First-principles data

Cu$_2$SiS$_3$ in No. 36 (+2.25% biaxial strain in the (010) plane, other dimensions held) was studied in r2SCAN, where its mean nearest-neighbor separation equals 2.195 Å, its distance from copper to the closest atom in its first coordination shell equals 2.305 Å and its longest Cu–X distance (X = first-shell neighbor) equals 2.356 Å. Within r²SCAN+D3(BJ), LiS$_8$ in No. 2 (at 6 GPa) is found to have a V/N of 18 A^3/atom. Within PET-MAD-S 1.6 (machine-learned potential), B5N3Sb2 in Imm2 is found to have a K$_0$ of 90 GPa. Within r2SCAN, Mg3BN3 in P63/mmc (+1.5% biaxial strain in the (0001) plane, other dimensions held) is found to have a ΔE vs. the undeformed cell of 4.223 meV/atom and a half-trace of the in-plane stress tensor (compression negative) of 3.516 GPa. CsNaLi2Se2 in P4mm was studied in PBEsol, where its theoretical density equals 3.511 g/cc, its mean nearest-neighbor separation equals 2.789 Å, its length of lattice vector a equals 4.325 Å, its unit cell dimension c equals 8.287 Å and its mean distance between the sodium site and the 9 closest atoms equals 3.059 Å. Ba3NiO4 in R-3c (+2.4% uniaxial strain along [11-20], other dimensions held) was studied in HSE06, where its lowest optical phonon frequency at Γ (imaginary shown as negative) equals -1100 cm^-1. Within SCAN+rVV10, Zn$_2$Pd$_2$Sc in No. 164 (remark: doubtful: the cell isn't fully relaxed) is found to have a DOS within ~0.2 eV of E$_F$ of 0.468 states/eV per atom. WNbSi2 in P4mm was studied in r2SCAN, where its DOS within ~0.2 eV of E$_F$ equals 0.387 states/eV per atom, its mean carrier speed at the Fermi energy equals 4.423 10⁵ m/s, its direction-averaged Drude plasma frequency equals 4.076 eV, its Drude plasma frequency for light polarized in the basal plane equals 4.742 eV, its Drude plasma energy ħω_p along the c axis equals 2.211 eV and its direction-averaged resistivity scaling figure of merit (ρ$_{0λ}$) equals 16.68 10⁻¹⁶ Ω m². ordered GeSe$_{0.75}$S$_{0.25}$ in No. 8 was studied in r²SCANh, where its theoretical lowest direct bandgap equals 1.877 eV. Within PBEsol, V$_2$TaN$_3$ in No. 155 is found to have a C$_{33}$ of 902.6 GPa, a C$_{44}$ of 261.4 GPa, a Hill-averaged Poisson ratio of 0.211, a longitudinal acoustic velocity (polycrystalline average) of 8.419 km/s, a v$_t$ (polycrystal) of 5.095 km/s and a Debye temperature Θ$_D$ from the average sound velocity of 800.5 K. ScIn2GaN4 in C2/m (+1.5% biaxial strain in the (010) plane) was studied in PET-MAD-S 1.6 (machine-learned potential), where its V/N equals 12 A^3/atom. Within GAM, Sn$_6$V$_5$Ta in No. 71 is found to have a DOS within ~0.4 eV of E$_F$ of 0.798 states/eV per atom. Within r2SCAN, ScNiCuZn in F-43m is found to have a DOS within ~0.2 eV of E$_F$ of 0.543 states/eV per atom, a mean carrier speed at the Fermi energy of 5.558 10⁵ m/s, a direction-averaged Drude plasma frequency of 5.864 eV and a direction-averaged resistivity scaling figure of merit (ρ$_{0λ}$) of 8.567 10⁻¹⁶ Ω m². Within PET-OMAD-S+D3(BJ) (machine-learned potential), InNaRb$_2$I$_4$ in No. 10 (remark: without LO-TO splitting) is found to have a highest Γ-point phonon frequency of 126 cm^-1. Within r2SCAN, Ag$_2$SrTe$_2$ in No. 139 is found to have a length of lattice vector a of 4.280 Å, a unit cell dimension c of 15.23 Å, a theoretical density of 6.651 g/cc and a mean nearest-neighbor separation of 3.039 Å. Ir$_7$Co in No. 225 was studied in LDA, where its DOS within ~0.2 eV of E$_F$ equals 1.231 states/eV per atom and its maximum atom-resolved spin moment equals 0.001 μB. ZnBe$_2$MgSe$_4$ in No. 111 was studied in EV93, where its electron effective mass equals 0.25 mₑ. MgHf in No. 129 was studied in PBEsol, where its V/N equals 22 A^3/atom. SnSr$_2$O$_3$F$_2$ in No. 129 was studied in PBEsol, where its V/N equals 15 A^3/atom. BiInS$_2$ in No. 160 was studied in r2SCAN, where its hole eff. mass (directional harmonic avg.) equals 1.081 mₑ, its arithmetic mean of the Voigt and Reuss shear moduli equals 12.32 GPa, its polycrystalline Young's modulus (Hill) equals 31.53 GPa, its C$_{11}$ equals 60.57 GPa and its C$_{12}$ equals 22.57 GPa. Within HSE06, Mg3Hg2ZnS6 in P3m1 is found to have a theoretical electronic band gap of 1.6 eV. Ca3Mg in P63/mmc was studied in PBEsol, where its V/N equals 35 A^3/atom. Within PBEsol, InAu$_6$ in No. 123 (on the lattice of Au6Ag) is found to have an intrinsic resistivity at 300 K of 10 μΩ cm. Ti$_2$ZrHfAs$_2$ in No. 107 (at 5 GPa) was studied in HSE06, where its DOS within ~0.2 eV of E$_F$ equals 0.348 states/eV per atom. delafossite CoPtO$_2$ (-1.2% biaxial strain in the (0001) plane) was studied in PBEsol, where its lowest optical phonon frequency at Γ (imaginary shown as negative) equals 161.7 cm^-1. Within r2SCAN, CdMg$_2$Se$_2$Te in No. 36 (-1% uniaxial strain along [100]) is found to have a lowest optical phonon frequency at Γ (imaginary shown as negative) of 41.27 cm^-1, a relative permittivity ε$_r$ (electronic contribution, averaged over directions) of 5.159 and a n$_∞$ (orientational average) of 2.271. Within mBEEF, In$_2$ScLuN$_4$ in No. 10 is found to have a hole eff. mass (directional harmonic avg.) of 0.423 mₑ. AlBNSb in Pmm2 was studied in MS-B86bl, where its V/N equals 15 A^3/atom. Within LDA, In3Ga5P2As6 in R3m (at 3 GPa) is found to have a V/N of 23 A^3/atom. Within HSE03, Cu$_3$V in No. 139 is found to have a DOS within ~0.4 eV of E$_F$ of 0.507 states/eV per atom. Within PBEsol, Ra2SrWO6 in C2/m is found to have a lowest optical phonon frequency at Γ (imaginary shown as negative) of 42.12 cm^-1, a relative permittivity ε$_r$ (electronic contribution, averaged over directions) of 4.535 and a n$_∞$ (orientational average) of 2.130. Within OFR2, RhRu$_2$ in No. 194 is found to have a DOS within ~0.2 eV of E$_F$ of 0.981 states/eV per atom.